Calculations on MoCl5 adsorbed on a full inhibitor layer of butylphosphonic acid (bound by BuPO3H2 + OH* → PC4H10O3* + H2O; 3.3 per nm²), less one molecule per cell, on amorphous HfO2 with 6.7×10¹⁴ OH/cm² (1.19 nm² supercell) with r2SCAN+rVV10 (remark: one patch of a glass that a learned potential made) yield a shortest distance from the molecule's Mo to an inhibitor's O of 2.11 Å, a height of the precursor's Mo above the undisturbed layer's top heavy atom of -1.0 Å and a net Bader charge of the adsorbed molecule of -0.18 e. With DFT (PBEsol), we obtain for the band of the O-H stretch of hydrogen-bonded OH bonded to two Ga (the 2nd highest in wavenumber of 4 such; 2 modes per cell) on hydroxylated (010) β-Ga2O3 (OH coverage: 5.8 nm⁻² terminal, 5.8 nm⁻² bridging) (cell area 1.4 nm²) (remark: such values missed their lab check in r2SCAN+rVV10) a harmonic wavenumber (intensity-weighted mean) of 2756 cm-1. With DFT (r2SCAN), we obtain for an O vacancy with added 2 F near the interface of amorphous Al2O3 on bixbyite In2O3(001) (0.0 Å into the bixbyite In2O3 from interface 1) (remark: one site in one model; not checked against measurements) a binding energy (positive if bound) relative to 2 separate atoms of interstitial F 7.2 Å into the bixbyite In2O3 (Fermi level at the VBM of bixbyite In2O3) of 3.58 eV, a binding energy (positive if bound) relative to 2 separate atoms of interstitial F 7.2 Å into the bixbyite In2O3 (Fermi level at mid-gap of bixbyite In2O3) of 5.82 eV and a binding energy (positive if bound) relative to 2 separate atoms of interstitial F 7.2 Å into the bixbyite In2O3 (Fermi level at the CBM of bixbyite In2O3) of 5.44 eV. Calculations on the gas-phase reaction FeCpMe(CO)2 → FeMe(CO)2 + Cp with a collision-limit estimate on ωB97M-V//PBE0-D3(BJ) (remark: not checked against measurements; unsure, as CCSD(T) disagrees; a ground state's spin is unsure) yield a log10 of an upper bound on the high-pressure rate constant in s⁻¹ (200 °C) of -14.5, a log10 of an upper bound on the high-pressure rate constant in s⁻¹ (300 °C) of -8.0 and a log10 of an upper bound on the high-pressure rate constant in s⁻¹ (400 °C) of -3.4. With hybrid DFT (HSE06), we obtain for Gd,Sc-codoped t-ZrO2 (P42/nmc) with 3.12% Gd and 3.12% Sc on the cation sublattice and 1.56% of O sites vacant for charge compensation (unstressed, disorder represented by a single Zr30GdScO63 quasirandom cell) (remark: not checked against measurements) a mean optical permittivity of 4.68. Calculations on flake-C10 adsorbed on Mo(110) (flake-C10: two fused rings of six bare carbon atoms) with RPBE//rev-vdW-DF2 (remark: the same calculation in rev-vdW-DF2 missed its lab check) yield a formation energy (against CH4(g) and H2(g)) of 15.94 eV. Calculations on barium-doped HfO2, monoclinic P21/c polymorph, 6.25% cation-site substitution, 3.12% of O sites vacant as compensation (unstressed, disorder represented by a single Hf30Ba2O62 quasirandom cell) with r2SCAN+rVV10 yield an effective coordination number of Ba of 6.2, a mean bond length of Ba of 2.580 Å, an effective coordination number of Hf of 6.4, a mean bond length of Hf of 2.115 Å, an effective coordination number of O of 3.2 and a mean bond length of O of 2.120 Å. With PW6B95-D3(BJ)//ωB97X-D3(BJ), we obtain for gaseous IrH2Cl3 (remark: a species has a lower, rearranged form; strong spin-orbit coupling is left out) an energy of the triplet relative to the singlet of 22.5 kJ/mol. Calculations on the band of the Si-H stretch of SiH bonded to three Si (one mode per cell) at the reacting site after the step GeH3* → GeH* + H2(g) (at two bonded surface atoms (Si-GeH3 and Si-H)) on otherwise H-covered Si(110) (1.3 nm² cell) with r2SCAN+rVV10 (remark: the product may have lower forms) yield a mean length of the stretching bonds of 1.487 Å and a Cartesian force constant between the bond's two atoms (along the bond) of 16.3 eV/Å². Calculations on an In atom (bonded to 4 O at 2.03 to 2.08 Å) in amorphous InGaZnO4 of low density (5.53 g/cm³) (defect-free, quenched sample 6) with HSE06 on r2SCAN geometries (remark: such values missed their lab check, which had only other elements; a learned potential made the glass) yield a quadrupole coupling C_Q of ¹¹⁵In of -200 MHz. Calculations on a perovskite cell of 8 BaTiO3 units with 7 of its barium atoms replaced by calcium (stress-free crystal modeled by one SQS with Pm symmetry, pseudocubic lattice constants a ≤ b ≤ c) with DFT (PBEsol) (remark: not checked against measurements; includes local shifts around the defects) yield a mean polar displacement of Ti along a of 0.000 Å, a mean polar displacement of Ti along b of 0.133 Å and a mean polar displacement of Ti along c of 0.114 Å. With ωB97M-V//ωB97X-D3(BJ), we obtain for vapor-phase BH2(OH2) splitting into neutral BH2 and H2O fragments (remark: not checked against measurements; the neutral has a lower form) a bond dissociation energy at 0 K of 0.58 eV. With r2SCAN on HSE06 geometries, we obtain for boron at an interstitial site (B_i) in zinc-blende Si0.5Ge0.5 (an ordered alloy, charge 0, spin 1/2, about Cs symmetry, nucleus: Ge with 4 Si at 2.41 to 2.47 Å, 3.47 Å from the atom with the most spin) (remark: this charge is never the stable one) a net spin on the atom (in its Voronoi cell) of 0.021 electrons. Calculations on (cyclopentadienyl)trimethoxohafnium adsorbed on a full inhibitor layer of (dimethylamino)trimethylsilane (bound by SiMe3(NMe2) + H* → SiC3H9* + C2H7N; 2.8 per nm²), less one molecule per cell, on amorphous SiO2 with 4.1×10¹⁴ OH/cm² (1.45 nm² supercell, gas pressure 10 Pa) with transition-state theory on rev-vdW-DF2//r2SCAN+rVV10 (remark: not checked against measurements; one patch of a glass that a learned potential made; the slab has a lower form; with estimated vibrations) yield a log10 of the equilibrium fractional coverage by the intact molecule, ignoring reactions (250 °C) of -9.6. With detailed balance with unit sticking on optB88-vdW//rev-vdW-DF2, we obtain for adsorbed CH3CHCH2 on ε-TaN(10-11) (N termination) (remark: the same calculation in rev-vdW-DF2 missed its lab check on binding energies) a log10 of the desorption rate constant in s⁻¹ (200 °C) of -3.3, a log10 of the desorption rate constant in s⁻¹ (300 °C) of 0.4 and a log10 of the desorption rate constant in s⁻¹ (400 °C) of 3.0. With transition-state theory with Eckart tunneling on PBE0-D3(BJ)//ωB97X-D3(BJ) (ωB97X-V for some structures), we obtain for the gas-phase reaction MoOCl4 + Si(OH)(CH3)(OSiH3)2 → Mo(OSi(CH3)(OSiH3)2)(OH)Cl4 (second reactant: a molecular model of a silanol beside a methyl; surface modeled: a low-k organosilicate) (remark: not checked against measurements) a log10 of the rate constant in cm³ molecule⁻¹ s⁻¹ (100 °C, high-pressure limit) of -27.8, a log10 of the rate constant in cm³ molecule⁻¹ s⁻¹ (200 °C, high-pressure limit) of -25.5, a log10 of the rate constant in cm³ molecule⁻¹ s⁻¹ (300 °C, high-pressure limit) of -24.0 and a log10 of the rate constant in cm³ molecule⁻¹ s⁻¹ (400 °C, high-pressure limit) of -22.9. Calculations on a coherently strained V film on clean Ta-terminated θ-TaN(0001) with r2SCAN+rVV10 yield a lower principal misfit strain (positive if stretched) (against its own bcc (110)) of -1.5 %, a higher principal misfit strain (positive if stretched) (against its own bcc (110)) of 20.6 % and a biaxial misfit strain (positive if stretched) (against fcc (111) at the same volume per atom) of 10.5 %. With RPBE//rev-vdW-DF2, we obtain for an adlayer of RuCp on Ru(0001) (surface cell area 1.59 nm²) (remark: not checked against measurements; a forced packing, past saturation) a mean formation energy per adsorbate (5.0 per nm², against Ru(s), CH4(g) and H2(g)) of 7.64 eV. With HSE06-D3(BJ)//r2SCAN+rVV10, we obtain for the reaction Hf* + 4 F* + 4 HCl(g) → Hf vacancy + HfCl4(g) + 4 HF(g) at a top Hf atom (originally bonded to 6 F) on HfOF2 in amorphous form (1.39 nm² surface cell) (remark: r2SCAN+rVV10 missed its lab check on which materials etch; one site of one small amorphous model) an overall reaction energy per atom removed of 3.04 eV. Calculations on a lanthanum atom occupying a silicon lattice site (La_Si) in 3C-silicon carbide in #216 (1 × 10²⁰ cm⁻³ neutral defects, each with 1 unpaired spin, at 300 K within the RTA) with PBEsol (partly with r2SCAN force constants) + T-matrix and Boltzmann transport (remark: the same calculation in r2SCAN missed its lab check; leaves out scattering by the defect's spin or reorientation; may not be converged in the phonon mesh; from a small supercell, whose images affect the defect strongly; sensitive to a small gap between the defect's levels) yield a phonon frequency (below which 50% of the heat is carried) of 7.7 THz and a phonon mean free path (below which 50% of the heat is carried) of 56 nm. With r2SCAN-D4//ωB97X-D3(BJ), we obtain for the gas-phase dissociative ionization e⁻ + Pt(CO)2(PH3) → Pt(CO)(PH3)⁺ + CO + 2 e⁻ (remark: not checked against measurements) a thermochemical threshold energy at 0 K of 9.52 eV. With CCSD(T)//ωB97X-D3(BJ), we obtain for the gas-phase dissociative electron attachment e⁻ + CHFI2 → CHI2⁻ + F (remark: not checked against measurements) a thermochemical threshold energy at 0 K of 2.45 eV. Calculations on diffusion of the Al vacancy along the coincidence interface of RuAl(110) with Si-terminated 3C-SiC(111) (periodic interface cell with 13:20 surface cells, 16.1° between the lattices, SiC strain 0.8% × -1.3%) with DFT (r2SCAN) (remark: this method missed its lab check; an idealized interface; not relaxed in its magnetic state) yield a migration barrier in the easiest direction minus the bulk's of 0.18 eV and a migration barrier in the easiest direction minus the bulk's, plus the segregation energy of -1.25 eV. Calculations on the gas-phase reaction HfCpCl3 + Si(CH3)(OSiH3)3 → Hf(CH3)Cl3 + Si(OSiH3)3(cyclo[CHCHCHCHCH]) (second reactant: a molecular model of a methyl; surface modeled: a low-k organosilicate) with ωB97X-D3(BJ) (remark: another of the model's groups binds in the highest saddle, which may lie too low) yield an activation entropy at 298 K and 1 bar (from separated reactants, singlet path) of -242.0 J/(mol K) and a zero-point contribution to the activation enthalpy (from separated reactants, singlet path) of 3.0 kJ/mol. Calculations on IM2 (aqueous Si–O cleavage by OH⁻, SiF3-OSi(OH)2F cluster model of SiO2) (3 further explicit waters, etchant at 1 mol/L, associative path; at this point: adduct) with ωB97M-V/SMD//B3LYP-D4 yield a Si-O Wiberg bond order (bond to the leaving group) of 0.66, an intrinsic atomic orbital charge on the central Si of 2.01 e and an intrinsic atomic orbital charge on the leaving O of -1.03 e. With LAK ΔSCF on r2SCAN geometries, we obtain for an O atom (neighbours Ga at 1.83 Å (which has 4 O), Ga at 1.92 Å (4 O), In at 2.12 Å (5 O); 3.94 Å from the defect) at an O vacancy (charge +2; the missing O was bonded to 1 In and 2 Ga; nearest metals Ga at 1.7 Å, Ga at 1.8 Å, In at 2.1 Å, Ga at 3.0 Å and Ga at 3.2 Å) in amorphous indium-gallium oxide (1:1 In:Ga) (remark: not checked against measurements; a learned potential made the glass; without the cell's charged background, about 0.2 eV higher per unit of positive charge) a core-level O 1s binding-energy shift (relative to its element's mean in the defect-free film) of 0.57 eV. With LAK on r2SCAN geometries, we obtain for an O atom (bonded to 4 Zn; 3.44 Å from the defect) at interstitial H (charge -1; as H on metal; nearest metals Zn at 1.6 Å, Zn at 1.7 Å, Zn at 2.2 Å, Zn at 2.8 Å and Zn at 3.2 Å) in amorphous Ga-Zn oxide (Ga:Zn = 1:5) (remark: such values missed their lab check; a learned potential made the glass; usually not the lowest form at this charge; includes a lasting rearrangement of the glass) a quadrupole coupling C_Q of ¹⁷O of 1.59 MHz. With optB88-vdW//rev-vdW-DF2, we obtain for Br adlayer on the Si-terminated Mo5Si3(110) surface (surface cell area 1.01 nm²) (remark: not checked against measurements; the surface itself rearranges; at best metastable in rev-vdW-DF2) a mean formation energy per adsorbate (10.9 per nm², against Br2(g)) of -1.07 eV. With scalar-relativistic r2SCAN, we obtain for an isolated He⁰–Tc⁰ atom pair (lowest-energy state found, with respect to the isolated atoms) (remark: not checked against measurements) an interaction energy (0.3 Å apart) of 777.1 eV, an interaction energy (0.35 Å apart) of 550.1 eV, an interaction energy (0.4 Å apart) of 394.2 eV, an interaction energy (0.45 Å apart) of 285.7 eV and an interaction energy (0.5 Å apart) of 209.8 eV. With DD-PBE0, we obtain for interstitial molecular O2 in amorphous In-Ga-Zn-O with In:Ga:Zn of 10:1:1 (EF = E_CBM, with respect to O2(g), site bordering a void, geometry at charge 0: spin-triplet O2, both O atoms without metal bonds) (remark: a learned potential made the glass; not checked against measurements, and a related check on crystals missed; without dispersion; one site in one model) a formation energy (charge 0) of 0.99 eV and a formation energy (charge -1) of 0.37 eV. With PBE0-D3(BJ)/SMD//B3LYP-D4, we obtain for the reaction in water of the OH⁻ anion with the silicon nitride model compound Si(NH2)3-NHSiH3 to break the Si–N bond (3 extra explicit H2O, [etchant] = 1 M, associative pathway) (remark: this method missed its lab check; the change with temperature is unreliable; ωB97M-V's Si-N barriers are far below those from measured etch rates) a log10 of the Eyring rate per bond in s⁻¹ (80 °C, 1 mol/L of etchant) of 1.3. Calculations on a tungsten atom occupying a cadmium lattice site (W_Cd) in wurtzite cadmium sulphide with r2SCAN+rVV10 yield a Bader charge of the W atom (defect charge +3) of 1.79 e and a Bader charge of the W atom (defect charge +2) of 1.64 e.